DFT results

MoRuGe2 [P2_1] by PET-OMAD-S (machine-learned potential) → shear modulus (VRH average) 94.87 GPa, Young's modulus (Voigt–Reuss–Hill average) 244.0 GPa, max. Γ phonon freq. (computed cell) 303.9 cm⁻¹, mixing energy relative to RuGe and MoGe in the P213 structure 18.34 meV atom⁻¹, Hill-averaged Poisson ratio 0.286, longitudinal wave velocity of the polycrystalline aggregate 5.697 km/s
In2Al2AsSb3(010) surface [P1], slab thickness = 11.0 Å by optPBE-vdW → ionization potential 4.9 eV
Ti3GaC [R-3m], aluminum on the gallium site, 1 out of 7 by PBEsol → substitution energy 0.2 eV
HfTaGe(001) surface [P4/nmm], slab thickness = 22.2 Å by r2SCAN → DOS within ~0.2 eV of EF 0.699 states/eV per atom
Ga3PAs2 [C2221], (110) surface, 10.6 Å film by WC (remark: doubtful: it includes the strain energy of another functional's geometry) → surface energy γ 1.0 J m-2
TaFeB(10-10) surface [P-62m], slab thickness = 5.1 Å by r2SCAN → DOS within ~0.2 eV of EF 0.508 states/eV per atom, degree of spin polarisation around EF -0.95 %, maximum spin magnetic moment on a single atom 2.525 Bohr magnetons
HfPd2Au [P4/mmm], (110) surface, 7.3 Å film by PBEsol → surface energy γ 1.5 J m-2
TaRh(101) surface [P4/mmm], slab thickness = 18.2 Å by HSE06 (remark: doubtful: it includes the strain energy of another functional's geometry) → surface energy γ 2.4 J m-2
BaFeSi3(100) surface [I4mm], slab thickness = 8.5 Å by HISS → magnetic moment per atom 0.6 μB/atom
Rb4IrO4(100) surface [I4/m], slab thickness = 8.2 Å by HSE06 (remark: not the ground state) → computed band-gap energy 1.1 eV
FeNi5 [Amm2], neutral Ni vacancy (site 1 of 5), 36-atom cell by PBEsol → DOS within ~0.4 eV of EF 1.156 states/eV per atom, degree of spin polarisation around EF -58.47 %, total spin magnetic moment of the cell 34.34 Bohr magnetons, maximum spin magnetic moment on a single atom 2.717 Bohr magnetons
Ti2RuAu(110) surface [P4/mmm], slab thickness = 4.3 Å by HSE12s+SOC → electron work function 4.2 eV
VIrAl2 [Fm-3m] by LDA → magnetic moment per atom 0.6 μB/atom
Zr3Ru4Ga [P4/mmm], neutral vacant gallium site, 32-atom cell, chemical potentials of the pure elements by PBEsol → defect formation enthalpy ΔHf 3.5 eV
PbSnSSe [R-3m], (10-10) surface, 4.8 Å film by WC (remark: doubtful: it includes the strain energy of another functional's geometry) → surface energy γ 0.4 J m-2
KBiSeTe(11-20) surface [R3m], slab thickness = 6.6 Å by GAM → surface energy γ 0.3 J m-2